Simulation summary

According to rev-vdW-DF2, a chemisorbed atomic F layer on the Rh(100) surface (5.2 F atoms/nm²) (remark: this method missed its lab check on pure metals) has a reaction energy per F atom for HF(g) → F* + ½ H2(g), negative if exothermic of -0.20 eV.

At the r2SCAN+rVV10//rev-vdW-DF2 level, CH2CO* → CH2* + CO* on MnP-type RhSi(011) (axes b < a < c), Si termination, 15.2 Si per nm² precoverage (1.58 nm² cell) (remark: the same calculation in rev-vdW-DF2 missed its lab check on clean surfaces' barriers; the clean surface was searched harder than the layer) shows a difference in gas-referenced transition-state energy between the covered and clean surfaces (covered − clean) of 0.63 eV.

According to HSE06, Al on C's site next to O on C's site in C in Fd-3m (charge -2, spin 1/2, about C1 symmetry, nucleus: C with 4 C at 1.48 to 1.56 Å, 1.48 Å from the atom with the most spin) has an isotropic ¹³C hyperfine coupling constant of -24.5 MHz, an anisotropic ¹³C HFC A_aniso (A∥ = A_iso + 2A_aniso) of 1.61 MHz, an atomic spin population (Voronoi partitioning) of 0.003 electrons, a net s-electron spin within the atom's projector augmented-wave sphere of -0.004 electrons and a Np↑ − Np↓ in the atom's PAW sphere of -0.016 electrons.

According to r2SCAN, Cl_C–Mg_Si in 4H-SiC (in its lowest form at each charge) (remark: not checked against measurements) has a relaxation volume at charge -1, Fermi level at the top of the valence band of 17.9 Å^3, a trace of the relaxation volume tensor for q = -1, EF at the CBM of 17.6 Å^3, a change in formation energy per unit tensile biaxial strain in the (001) plane for charge state -1 with the Fermi level at the valence band maximum of -440 meV/%, a minimum ∂E_form/∂ε over orientations, uniaxial tension along [100] with lateral relaxation, charge state -1, Fermi level at Ev of -235 meV/% and a strain coefficient of the formation energy (tension positive) for uniaxial loading along [100] with free lateral relaxation, most positive over orientations, charge -1, Fermi level at EV of -134 meV/%.

At the PBEsol level, perovskite SrHfO3 with 1 Na for Sr and 1 F for O in 8 formula units (lowest arrangement found, stress-free, space group Pm, pseudocubic axes a ≤ b ≤ c) (remark: the same calculation in r2SCAN+rVV10 missed its lab check) shows a soft-mode wavenumber along a of 186 cm-1, a polar soft-mode frequency ωSM along b of 223 cm-1, a soft TO mode frequency for E ∥ c of 127 cm-1, a fractional soft-mode contribution to ε_ion along a of 0.12, a soft-mode share of the b-axis lattice permittivity of 0.09 and a ratio of the soft-mode dielectric strength to the ionic permittivity along c of 0.21.

According to r2SCAN with half a core hole, an O atom (neighbours Ga at 1.82 Å (which has 4 O), Ga at 1.85 Å (4 O), Zn at 2.22 Å (5 O)) in In-Ga-Zn oxide (amorphous, 1:4:1 metal atomic ratio) (defect-free, quenched sample 5, 1 eV broadening, energy scale calibrated to ZnO's measured peak) (remark: such values missed their lab check; a learned potential made the glass) has an onset energy of the oxygen K-edge NEXAFS spectrum at the 0.25 Mb level of 532.60 eV, a center of gravity of the O K-edge absorption from 528 to 548 eV of 538.62 eV, a position of the 1st of 2 absorption peaks at the O K edge of 535.9 eV and an E_peak (O K-edge XAS, 2nd of 2 peaks) of 539.5 eV.

At the rev-vdW-DF2 on r2SCAN+rVV10 geometries level, the reaction Si-O + CH3OH → Si-OCH3 + H-O of one molecule with one Si-O bond in CH2-bridged OSG (SiCOH) with CH2 at 25% of the bridging sites (modeled as Si32C16O48H32) (at one 1.62 Å bond picked as typical, with the attacked Si bonded to 3 O and 1 C, and the leaving O to 2 Si at an angle of 133° to the bond) (remark: not checked against measurements; the glass is a bond-switching model) shows a relative energy ΔE of the reactant complex (free gas + empty glass = 0) of -0.66 eV.

At the r2SCAN level, an O atom (bonded to 1 Ga and 2 Zn; 3.71 Å from the defect) at an O vacancy (charge +2; the missing O was bonded to 3 In and 1 Ga; nearest metals In at 2.2 Å, In at 2.3 Å, Ga at 2.4 Å, In at 2.5 Å and In at 3.3 Å) in amorphous In-Ga-Zn oxide (In:Ga:Zn = 2:1:1) (remark: not checked against measurements; a learned potential made the glass; without the cell's charged background, about 0.2 eV higher per unit of positive charge; with the core hole its sign may differ) shows an O 1s XPS binding energy shift (initial-state approximation) referenced to the mean of all O sites in the defect-free film of -0.60 eV and an initial-state O 1s core-level binding energy shift relative to the same atom in the defect-free structure of 0.30 eV.

According to harmonic transition-state theory on r2SCAN+rVV10//rev-vdW-DF2, the reaction MoCp2Cl* → MoCp2* + Cl* on Mo(110) (remark: the same calculation in rev-vdW-DF2 missed its lab check on barriers; an adsorbate's ring lies on the surface, and has nearly left its metal) has a log10 of the forward rate constant in s⁻¹ at 200 °C of 10.7, a log10 of the forward rate constant in s⁻¹ at 300 °C of 11.0, a log10 of the forward rate constant in s⁻¹ at 400 °C of 11.3 and a log10(k_rev/s⁻¹) at 300 °C, per site at unit coverages of 8.3.

According to PBEsol ΔSCF on r2SCAN+rVV10 geometries, a C atom (in C2H5Zn; bonded to 2 H, C and Zn) of reacted ZnEt2 (split into C2H5ClZn (with Cl from the slab, on Cl) and C2H5 (on Ge)) on Si0.5Ge0.5(100)-(2×1), with one Cl on each dimer atom (coverage 0.82 per nm²) (remark: its lab check passed, but had no case like this; one random arrangement of the alloy; other products may be lower) has a C 1s binding energy (referenced to the vacuum level of the adsorbate-free surface, calibrated to one measured line) of 289.39 eV.

At the TASK level, Ga on Hf's site near the interface of amorphous HfO2 on amorphous InGa3Zn2O8 (1.5 Å into the amorphous HfO2 from interface 2, at a site bonded to 6 O) (remark: one site in one model; a metastable level in HSE06; includes a wider rearrangement of the stack; the same calculation in HSE06 missed its lab check) shows a (0/-1) charge transition level above the VBM of amorphous InGa3Zn2O8 of 0.47 eV.

At the HSE06 on r2SCAN geometries level, an O atom (bonded to 3 Ga at 1.88 to 1.90 Å) in amorphous gallium zinc oxide with an atomic Ga:Zn ratio of 5:1 (defect-free, quenched sample 3) (remark: such values missed their lab check; a learned potential made the glass) shows a ¹⁷O QCC (C_Q) of 5.72 MHz.

At the r2SCAN+rVV10 level, (0001)-oriented wurtzite-type AlN between Ru(0001) electrodes at zero bias (8 cation planes thick, hcp Ru strained to fit the film, abrupt single-domain model, with 1/3 N added for each outermost cation at its top interface, at the bottom electrode) (remark: this method missed its lab check; includes any change in the interface's bonding) shows a change in electron Schottky barrier height on polarization reversal (P away from minus toward the electrode) of -0.10 eV and an effective screening length λ_eff of -0.003 Å.

At the transition-state theory on r2SCAN+rVV10 level, the reaction O-H* + WF6 → O-WF5* + HF (first ligand exchange) on β-Si3N4(0001) with 6.0 OH and 6.0 NH per nm² (1.50 nm² cell) (remark: this method missed its lab check on barriers; a lower path may exist; other bonds change too) shows a log10 surface reaction rate constant (s⁻¹, from the adsorbed state, 100 °C) of -1.1, a log10 surface reaction rate constant (s⁻¹, from the adsorbed state, 200 °C) of 1.9, a log10 surface reaction rate constant (s⁻¹, from the adsorbed state, 300 °C) of 3.8 and a log10 surface reaction rate constant (s⁻¹, from the adsorbed state, 400 °C) of 5.2.

At the r2SCAN level, an O atom (bonded to 2 In and 1 Ga; 3.33 Å from the defect) at an O vacancy (charge 0; the missing O was bonded to 1 In and 2 Ga; nearest metals Ga at 1.4 Å, In at 1.9 Å, Ga at 2.2 Å, In at 3.6 Å and Ga at 3.7 Å) in amorphous indium gallium oxide with an atomic In:Ga ratio of 1:1 (remark: not checked against measurements; a learned potential made the glass; with the core hole its sign may differ) shows an O 1s XPS binding energy shift (initial-state approximation) referenced to the mean of all O sites in the defect-free film of -0.18 eV and an initial-state O 1s core-level binding energy shift relative to the same atom in the defect-free structure of -0.17 eV.

At the HSE06 ΔSCF on r2SCAN+rVV10 geometries level, a surface Hf atom (bonded to 6 O, and to Cl of the adsorbate; 1.4 Å below the adsorbate-free surface's top heavy atom; Hf-O 2.10 to 2.19 Å, Hf-adsorbate Cl 2.67 Å) beside the adsorbed product of the step SiCl3* → SiCl2* + Cl* (earlier: Si2Cl6 dissociates at its bond to SiCl3; SiCl3 = trichlorosilyl) on clean (-111)-oriented monoclinic HfO2 surface (coverage 0.76 per nm²) (remark: its lab check passed, but had no case like this; its calibration, in a metal, may not carry over; the product may have lower forms; less sure for a transition metal in a compound) shows a Hf 4f7/2 binding energy (referenced to the vacuum level of the adsorbate-free surface, calibrated to one measured line) of 22.04 eV.

According to r2SCAN, P_Se–V_W in 2H-WSe2 (2H polytype, at the measured lattice, charge -2, C1 but nearly Cs symmetry, local vibrational mode: the 2nd highest of 2) (remark: the ground state's spin is unsure; may depend on the cell's size and k-points; may lie within the host's longitudinal optical band) has a harm. freq. of 328 cm-1.

At the LDA level, polar orthorhombic (Pca21) HfO2 with N on 1.56% of the anion sites and H on 1.56% of the anion sites (stress-free, Hf32O62NH cell, uniform polarization reversal with oxygen crossing the cation planes, through Pbcm) (remark: the same calculation in r2SCAN+rVV10 missed its lab check; real films switch at far lower fields) shows an intrinsic coercive field from the maximum slope of the switching path, forward of 20.4 MV/cm and an intrinsic coercive field from the maximum slope of the switching path, backward of 20.3 MV/cm.

According to HSE06, an O vacancy holding one H (charge 0; as H on metal; the missing O was bonded to 2 In and 1 Ga; nearest metals Ga at 1.9 Å, In at 2.0 Å, In at 2.3 Å, Ga at 3.3 Å and Zn at 3.4 Å) in In-Ga-Zn oxide (amorphous, 3:2:1 metal atomic ratio) (remark: not checked against measurements; a learned potential made the glass; it may ionize in a larger cell) has a relative energy referenced to the average of the two adjacent charge states (if positive, not stable at any Fermi level) of 1.46 eV.

According to optB88-vdW//rev-vdW-DF2, adsorbed HCOOH splitting into adsorbed HCO and OH on Ir(211) predosed with 1.6 (Cp) per nm² (1.82 nm² cell) (remark: the same calculation in rev-vdW-DF2 missed its lab check on clean surfaces' barriers; any barrier to entering the layer is left out) has an apparent activation energy relative to the gas-phase reactant of -0.67 eV.

According to HISS, O vacancy with added F near the amorphous Al2O3/amorphous SiO2 interface (2.1 Å into the amorphous Al2O3 from interface 1) (remark: one site in one model; an unsure charge correction; a lower structure may be missing; not checked against measurements) has a ΔE of the passivation reaction with F2 molecules as reference, EF = midgap of a-Al2O3 (ΔE < 0 exothermic) of -4.77 eV and a defect passivation energy using HF precursor, 1/2 H2 released, mid-gap Fermi level of amorphous Al2O3 (negative = energy released) of -1.73 eV.

At the harmonic transition-state theory on rev-vdW-DF2 level, the Si3H8* → SiH3SiH2* + SiH3* step on Si-terminated NiSi2(111) already holding 5.2 CH2CHCH2* per nm² (1.15 nm² cell) (remark: this method missed its lab check on clean surfaces' barriers; the surface itself rearranges; the layer has a lower arrangement that the search missed; the search may have missed a lower arrangement of the layer; no saddle, and the path may rise further) shows a log10 of the forward rate constant in s⁻¹ at 200 °C of -16.0, a log10 of the forward rate constant in s⁻¹ at 300 °C of -10.6 and a log10 of the forward rate constant in s⁻¹ at 400 °C of -6.8.

At the HSE06 level, Cr adsorbed on free-standing single-layer InSe (remark: the defect holds the carrier little better than the perfect sheet does; such values missed their lab check) shows a (2+/1+) double donor level above the valence band of -0.33 eV, a (2+/1+) double donor level below the conduction band of 2.60 eV and a position of the +2/+1 defect transition level relative to E_vac of -6.76 eV.

At the PBEsol on HSE06 geometries level, K_Ga in α-GaN (charge -1, spin 1/2, about Cs symmetry, nucleus: Ga with 4 N at 1.94 to 1.95 Å, 3.27 Å from the atom with the most spin) shows a ⁶⁹Ga nuclear quadrupole coupling eQV_zz/h of 3.48 MHz and an atomic spin population (Voronoi partitioning) of -0.001 electrons.